Calculated properties

formula & space group & system & theory & remark & result & experiment \\
\hline
In₃GaO₆ & R3 & - & SevenNet-l3i5+D3(BJ) (machine-learned potential) & - & volume 12.2 Å³ per atom & - \\
rock-salt yttrium antimonide(110) surface & Fm3̄m & 6.5 Å slab & PBEsol & - & surface energy 1.24 J/m² & - \\
Mo₃CP₂(101̄0) surface & R32 & 7.8 Å slab & r2SCAN & - & work function 4.37 eV & - \\
chromium trifluoride (CrF₃) & R3̄c & - & PBEsol & - & energy of formation -2.61 eV per atom & formation enthalpy -265.2 kcal/mol, or -2.875 eV/atom (298 K) \\
HfTiN₂(010) surface & C2/m & 13.9 Å slab & r2SCAN & - & calculated band gap 0.00 eV & - \\
xenotime-type lutetium arsenate & - & - & r2SCAN & doubtful & hole mass (harmonic mean over directions) 3.388 m_e & - \\
pseudobrookite-type magnesium dititanate(001) surface & - & 15.2 Å slab & RPBE & - & electron affinity 3.55 eV & - \\
In₃Al₃AsP₅ & Cm & - & PBEsol+D3(BJ) & - & hole mass (harmonic mean over directions) 0.278 m_e & - \\
α-quartz germanium oxide(0001) surface & P3₁21 & 9.5 Å slab & LAK & - & calculated band gap 4.33 eV & bulk GeO2 (hexagonal, quartz type, P3121): band gap 6.6 eV \\
Ni2Ge & Pnma & - & r2SCAN & - & density of states within about 0.4 eV of the Fermi level 0.464 states/eV per atom & - \\
TiAl₄(112̄0) surface & R3̄m & 8.8 Å slab & r2SCAN & - & surface energy 1.32 J/m² & - \\
MoSeTe & Cm & sheet, 1 layer & r2SCAN+rVV10 & - & energy of formation -0.42 eV per atom & - \\